When SrNiSi3 (#107) (r2SCAN structure) is calculated with LAK + Boltzmann transport with a constant mean free path (remark: the same calculation in r2SCAN missed its lab check), the ordinary R_H (B ∥ a, B → 0, 295 K) is 0.617 ×10⁻¹⁰ m³/C, the weak-field ordinary Hall constant at 295 K for a c-axis field (positive if hole-like) is 1.77 ×10⁻¹⁰ m³/C and the directionally averaged low-field Hall coefficient R_0 at T = 295 K is 1.00 ×10⁻¹⁰ m³/C.
We ran LAK + Boltzmann transport with a constant relaxation time on CsCl-type PdBe (r2SCAN structure) (remark: the same calculation in r2SCAN missed its lab check on Hall coefficients for a constant mean free path; the lattice has imaginary phonons at 295 K in one or more functionals; the mean Hall coefficient's sign depends on the scattering that is assumed) and found that its ordinary Hall effect (OHE) coefficient at 295 K (weak field, negative for electrons) is 0.645 ×10⁻¹⁰ m³/C.
We ran LAK + Boltzmann transport with a constant relaxation time on C16 Zr2Ni (I4/mcm) (r2SCAN structure) (remark: the same calculation in r2SCAN missed its lab check on Hall coefficients for a constant mean free path; the mean Hall coefficient's sign depends on the scattering that is assumed) and found that its ordinary R_H (B ∥ a, B → 0, 295 K) is 2.75 ×10⁻¹⁰ m³/C, its weak-field ordinary Hall constant at 295 K for a c-axis field (positive if hole-like) is -3.78 ×10⁻¹⁰ m³/C and its directionally averaged low-field Hall coefficient R_0 at T = 295 K is 0.574 ×10⁻¹⁰ m³/C.
We ran r²SCAN + Boltzmann transport with a constant mean free path on NiP3 (#204) (r2SCAN structure) (remark: this method missed its lab check; the bands' parts of the mean Hall coefficient nearly cancel, so unequal scattering could change even its sign) and found that its ordinary Hall effect (OHE) coefficient at 295 K (weak field, negative for electrons) is 1.84 ×10⁻¹⁰ m³/C.
When Lu3Ni7B2 (P63/mmc) (r2SCAN structure) is calculated with PBEsol + Boltzmann transport with a constant relaxation time (remark: the same calculation in r2SCAN missed its lab check on Hall coefficients for a constant mean free path), the ordinary R_H (B ∥ a, B → 0, 295 K) is -3.10 ×10⁻¹⁰ m³/C, the weak-field ordinary Hall constant at 295 K for a c-axis field (positive if hole-like) is -2.64 ×10⁻¹⁰ m³/C and the directionally averaged low-field Hall coefficient R_0 at T = 295 K is -2.94 ×10⁻¹⁰ m³/C.
We ran r²SCAN+SOC + Boltzmann transport with a constant relaxation time on Ca2Os3B5 (#5) (r2SCAN structure, axes b < c < a) (remark: the same calculation in r2SCAN missed its lab check on Hall coefficients for a constant mean free path; the mean Hall coefficient's sign depends on the scattering that is assumed) and found that its directionally averaged low-field Hall coefficient R_0 at T = 295 K is 0.943 ×10⁻¹⁰ m³/C.
We ran r²SCAN + Boltzmann transport with a constant relaxation time on SrPdGa3 (#63) (r2SCAN structure, axes c < a < b) (remark: this method missed its lab check on Hall coefficients for a constant mean free path; a component's sign depends on the scattering that is assumed) and found that its ordinary R_H (B ∥ a, B → 0, 295 K) is 1.92 ×10⁻¹⁰ m³/C, its ordinary R_H at 295 K (H ∥ b, low-field limit, negative if electron-like) is -0.952 ×10⁻¹⁰ m³/C, its weak-field ordinary Hall constant at 295 K for a c-axis field (positive if hole-like) is -1.37 ×10⁻¹⁰ m³/C and its directionally averaged low-field Hall coefficient R_0 at T = 295 K is -0.136 ×10⁻¹⁰ m³/C.
When LuZn12 (#139) (r2SCAN structure) is calculated with r²SCAN + Boltzmann transport with a constant relaxation time (remark: this method missed its lab check on Hall coefficients for a constant mean free path; the mean Hall coefficient's sign depends on the scattering that is assumed), the ordinary R_H (B ∥ a, B → 0, 295 K) is -2.33 ×10⁻¹⁰ m³/C, the weak-field ordinary Hall constant at 295 K for a c-axis field (positive if hole-like) is 1.16 ×10⁻¹⁰ m³/C and the directionally averaged low-field Hall coefficient R_0 at T = 295 K is -1.17 ×10⁻¹⁰ m³/C.
We ran r²SCAN+SOC + Boltzmann transport with a constant relaxation time on D024 ZrPt3 (P63/mmc) (r2SCAN structure) (remark: the same calculation in r2SCAN missed its lab check on Hall coefficients for a constant mean free path; a component's sign depends on the scattering that is assumed; so anisotropic that a polycrystal's value can lie far from the mean) and found that its ordinary R_H (B ∥ a, B → 0, 295 K) is 29.2 ×10⁻¹⁰ m³/C, its weak-field ordinary Hall constant at 295 K for a c-axis field (positive if hole-like) is 85.9 ×10⁻¹⁰ m³/C and its directionally averaged low-field Hall coefficient R_0 at T = 295 K is 48.1 ×10⁻¹⁰ m³/C.
We ran r²SCAN + Boltzmann transport with a constant mean free path on HfCo3B2 (#191) (r2SCAN structure) (remark: this method missed its lab check; the lattice has imaginary phonons at 295 K in one or more functionals; the bands' parts of the mean Hall coefficient nearly cancel, so unequal scattering could change even its sign; so anisotropic that a polycrystal's value can lie far from the mean) and found that its ordinary R_H (B ∥ a, B → 0, 295 K) is 0.938 ×10⁻¹⁰ m³/C, its weak-field ordinary Hall constant at 295 K for a c-axis field (positive if hole-like) is -0.009 ×10⁻¹⁰ m³/C and its directionally averaged low-field Hall coefficient R_0 at T = 295 K is 0.622 ×10⁻¹⁰ m³/C.
We ran r²SCAN + Boltzmann transport with a constant mean free path on CsRh2As2 (#139) (r2SCAN structure) (remark: this method missed its lab check; so anisotropic that a polycrystal's value can lie far from the mean) and found that its ordinary R_H (B ∥ a, B → 0, 295 K) is -8.27 ×10⁻¹⁰ m³/C, its weak-field ordinary Hall constant at 295 K for a c-axis field (positive if hole-like) is -9.02 ×10⁻¹⁰ m³/C and its directionally averaged low-field Hall coefficient R_0 at T = 295 K is -8.52 ×10⁻¹⁰ m³/C.
When Laves phase RbBi2 (r2SCAN structure) is calculated with r²SCAN + Boltzmann transport with a constant mean free path (remark: this method missed its lab check; without dispersion, so weakly bound layers or chains may lie too far apart; the bands' parts of the mean Hall coefficient nearly cancel, so unequal scattering could change even its sign), the ordinary Hall effect (OHE) coefficient at 295 K (weak field, negative for electrons) is -0.549 ×10⁻¹⁰ m³/C.
When SrPtSn (Pnma) (r2SCAN structure, axes b < a < c) is calculated with HSE06 + Boltzmann transport with a constant relaxation time (remark: the same calculation in r2SCAN missed its lab check on Hall coefficients for a constant mean free path; the mean Hall coefficient's sign depends on the scattering that is assumed), the ordinary R_H (B ∥ a, B → 0, 295 K) is 5.63 ×10⁻¹⁰ m³/C, the ordinary R_H at 295 K (H ∥ b, low-field limit, negative if electron-like) is -2.41 ×10⁻¹⁰ m³/C, the weak-field ordinary Hall constant at 295 K for a c-axis field (positive if hole-like) is 2.50 ×10⁻¹⁰ m³/C and the directionally averaged low-field Hall coefficient R_0 at T = 295 K is 1.91 ×10⁻¹⁰ m³/C.
We ran r²SCAN + Boltzmann transport with a constant relaxation time on Cs (#194) (r2SCAN structure) (remark: this method missed its lab check on Hall coefficients for a constant mean free path) and found that its ordinary R_H (B ∥ a, B → 0, 295 K) is -7.68 ×10⁻¹⁰ m³/C, its weak-field ordinary Hall constant at 295 K for a c-axis field (positive if hole-like) is -7.30 ×10⁻¹⁰ m³/C and its directionally averaged low-field Hall coefficient R_0 at T = 295 K is -7.55 ×10⁻¹⁰ m³/C.
We ran r²SCAN + Boltzmann transport with a constant mean free path on NaCl-type ScS (r2SCAN structure) (remark: this method missed its lab check) and found that its ordinary Hall effect (OHE) coefficient at 295 K (weak field, negative for electrons) is -1.76 ×10⁻¹⁰ m³/C.
When TaRu (P4/mmm) (r2SCAN structure) is calculated with LAK + Boltzmann transport with a constant relaxation time (remark: the same calculation in r2SCAN missed its lab check on Hall coefficients for a constant mean free path; the lattice has imaginary phonons at 295 K in one or more functionals; the mean Hall coefficient's sign depends on the scattering that is assumed), the ordinary R_H (B ∥ a, B → 0, 295 K) is -0.119 ×10⁻¹⁰ m³/C, the weak-field ordinary Hall constant at 295 K for a c-axis field (positive if hole-like) is -0.415 ×10⁻¹⁰ m³/C and the directionally averaged low-field Hall coefficient R_0 at T = 295 K is -0.218 ×10⁻¹⁰ m³/C.
We ran PBEsol + Boltzmann transport with a constant mean free path on Pd3Bi (#51) (r2SCAN structure, axes c < b < a) (remark: the same calculation in r2SCAN missed its lab check; a component's sign depends on the scattering that is assumed) and found that its ordinary R_H (B ∥ a, B → 0, 295 K) is -0.004 ×10⁻¹⁰ m³/C, its ordinary R_H at 295 K (H ∥ b, low-field limit, negative if electron-like) is -4.14 ×10⁻¹⁰ m³/C, its weak-field ordinary Hall constant at 295 K for a c-axis field (positive if hole-like) is -1.35 ×10⁻¹⁰ m³/C and its directionally averaged low-field Hall coefficient R_0 at T = 295 K is -1.83 ×10⁻¹⁰ m³/C.
We ran r²SCAN + Boltzmann transport with a constant relaxation time on L12 ScPd3 (r2SCAN structure) (remark: this method missed its lab check on Hall coefficients for a constant mean free path) and found that its ordinary Hall effect (OHE) coefficient at 295 K (weak field, negative for electrons) is 1.29 ×10⁻¹⁰ m³/C.
We ran LAK + Boltzmann transport with a constant relaxation time on Au2Al (Pnma) (r2SCAN structure, axes b < a < c) (remark: the same calculation in r2SCAN missed its lab check on Hall coefficients for a constant mean free path) and found that its ordinary R_H (B ∥ a, B → 0, 295 K) is 0.920 ×10⁻¹⁰ m³/C, its ordinary R_H at 295 K (H ∥ b, low-field limit, negative if electron-like) is 0.362 ×10⁻¹⁰ m³/C, its weak-field ordinary Hall constant at 295 K for a c-axis field (positive if hole-like) is 2.70 ×10⁻¹⁰ m³/C and its directionally averaged low-field Hall coefficient R_0 at T = 295 K is 1.33 ×10⁻¹⁰ m³/C.
We ran r²SCAN+SOC + Boltzmann transport with a constant mean free path on TiPdGe (#62) (r2SCAN structure, axes b < a < c) (remark: the same calculation in r2SCAN missed its lab check; its Fermi surface is small, so slight doping could change this greatly) and found that its ordinary R_H (B ∥ a, B → 0, 295 K) is -27.4 ×10⁻¹⁰ m³/C, its ordinary R_H at 295 K (H ∥ b, low-field limit, negative if electron-like) is 107 ×10⁻¹⁰ m³/C, its weak-field ordinary Hall constant at 295 K for a c-axis field (positive if hole-like) is 51.5 ×10⁻¹⁰ m³/C and its directionally averaged low-field Hall coefficient R_0 at T = 295 K is 43.8 ×10⁻¹⁰ m³/C.
We ran r²SCAN+SOC + Boltzmann transport with a constant relaxation time on La3Ta2N6 (I4/mmm) (r2SCAN structure) (remark: the same calculation in r2SCAN missed its lab check on Hall coefficients for a constant mean free path; so anisotropic that a polycrystal's value can lie far from the mean; numerically unsure, as it hardly conducts in one direction) and found that its ordinary R_H (B ∥ a, B → 0, 295 K) is -11.5 ×10⁻¹⁰ m³/C, its weak-field ordinary Hall constant at 295 K for a c-axis field (positive if hole-like) is -13.1 ×10⁻¹⁰ m³/C and its directionally averaged low-field Hall coefficient R_0 at T = 295 K is -12.0 ×10⁻¹⁰ m³/C.
When purple gold (AuAl2) (r2SCAN structure) is calculated with r²SCAN+SOC + Boltzmann transport with a constant relaxation time (remark: the same calculation in r2SCAN missed its lab check on Hall coefficients for a constant mean free path), the ordinary Hall effect (OHE) coefficient at 295 K (weak field, negative for electrons) is 1.70 ×10⁻¹⁰ m³/C.
We ran r²SCAN + Boltzmann transport with a constant relaxation time on LaMgRh (#62) (r2SCAN structure, axes b < a < c) (remark: this method missed its lab check on Hall coefficients for a constant mean free path; so anisotropic that a polycrystal's value can lie far from the mean) and found that its ordinary R_H (B ∥ a, B → 0, 295 K) is -2.88 ×10⁻¹⁰ m³/C, its ordinary R_H at 295 K (H ∥ b, low-field limit, negative if electron-like) is -2.27 ×10⁻¹⁰ m³/C, its weak-field ordinary Hall constant at 295 K for a c-axis field (positive if hole-like) is 2.82 ×10⁻¹⁰ m³/C and its directionally averaged low-field Hall coefficient R_0 at T = 295 K is -0.775 ×10⁻¹⁰ m³/C.
When rock-salt NiH (r2SCAN structure) is calculated with PBEsol + Boltzmann transport with a constant mean free path (remark: the same calculation in r2SCAN missed its lab check), the ordinary Hall effect (OHE) coefficient at 295 K (weak field, negative for electrons) is -0.246 ×10⁻¹⁰ m³/C.